Task: estimate the r²SCAN result for Sc3TaRu4 intermetallic (space group Im-3m, #229).
Answer: heat of formation -0.7 eV atom⁻¹

Q: What does r²SCAN+rVV10 give for BaLaBi intermetallic (space group I4/mmm, #139)?
A: The heat of formation is -1.0 eV atom⁻¹.